compound, space group, functional, result
orthorhombic AuBPd3, Amm2, r2SCAN, bulk modulus 169 GPa
C22H26Br2CuN2O4, P-1, r2SCAN+rVV10, mean Bader charge (N) -0.71 e; mean Bader charge (H) 0.07 e; mean Bader charge (Cu) 1.15 e; mean Bader charge (C) 0.12 e; mean Bader charge (O) -0.99 e; mean Bader charge (Br) -0.10 e
cubic Br6CaNiRb2, Fm-3m, r2SCAN+U+rVV10, mean electron effective mass 12.00 m_e
hexagonal Ga2Pt3Sc, P6_3/mmc, r2SCAN, plasma frequency 4.57 eV; rms Fermi velocity 6.61 ×10⁵ m/s; resistivity times mean free path 17.4 ×10⁻¹⁶ Ω m²; lowest plasma frequency 3.28 eV; highest plasma frequency 5.09 eV; resistivity times mean free path along best axis 14.6 ×10⁻¹⁶ Ω m²
orthorhombic AgGe2P4Si, Fmm2, r2SCAN, states at the Fermi level per eV per atom of its element (Ag 4d) 0.033; states at the Fermi level per eV per atom of its element (Ge 4s) 0.11; states at the Fermi level per eV per atom of its element (Ge 4p) 0.14; states at the Fermi level per eV per atom of its element (Si 3p) 0.041; states at the Fermi level per eV per atom of its element (P 3p) 0.13
CaAg2ZnIn, Imm2, r2SCAN, colour CIELAB (L*) 90; colour CIELAB (a*) -5; colour CIELAB (b*) 11; colour CIELAB (C*) 12
tetragonal MgNiSn4, I4/mcm, r2SCAN, mean Bader basin volume (Mg) 7.2 Å³; mean Bader basin volume (Ni) 15.7 Å³; mean Bader basin volume (Sn) 27.9 Å³
orthorhombic CuGa3La2, Fmmm, r2SCAN, states at the Fermi level per eV per atom of its element (La 5d) 1.09; states at the Fermi level per eV per atom of its element (La 4f) 0.085; states at the Fermi level per eV per atom of its element (Cu 3d) 0.14; states at the Fermi level per eV per atom of its element (Ga 4s) 0.010; states at the Fermi level per eV per atom of its element (Ga 4p) 0.56
monoclinic BaI6K5, C2/m, r2SCAN+rVV10, states at the Fermi level per eV per atom of its element (Ba 5d) 2.93; states at the Fermi level per eV per atom of its element (I 5p) 0.029
tetragonal HoIrSi3, I4mm, r2SCAN, reflectance (450 nm) 54 %; reflectance (550 nm) 53 %; reflectance (633 nm) 56 %; reflectance (650 nm) 56 %
monoclinic ordered AgTe0.5S1.5, Cc, r2SCAN, computed least direct gap with spin-orbit coupling 1.54 eV
triclinic C14H18O2, P-1, r2SCAN+rVV10, computed least direct gap 2.99 eV
tetragonal In5LaPt, P4/mmm, r2SCAN, volume 25 Å³/atom
hexagonal AlN2Y3, P6_3/mmc, r2SCAN, interband ε2 (0.5 eV) 14; interband ε2 (0.75 eV) 12; interband ε2 (1 eV) 19; interband ε2 (1.25 eV) 13; interband ε2 (1.5 eV) 14; interband ε2 (2 eV) 9.3
Cs3SmTb2Te6, C2/m, r2SCAN+rVV10, hole mass (along b) 0.38 m_e; hole mass (along a) 0.38 m_e; hole mass (normal to the ab plane) 2.6 m_e
monoclinic Cr2K2S6U, C2/m, r2SCAN, energy above hull 19 meV/atom; cohesive energy 4.33 eV/atom; density 3.86 g/cm³; formation energy with spin-orbit coupling -1.437 eV/atom